Task: estimate the r2SCAN result for an O vacancy capturing one H in amorphous Sn-Zn-O (Sn:Zn = 2:1) (Sn–H–Sn bridge in charge state 0, bonds of 1.78 and 2.30 Å, min. H···O separation 2.62 Å) (remark: a learned potential made the glass).
Answer: net charge on H by Bader partitioning -0.42 e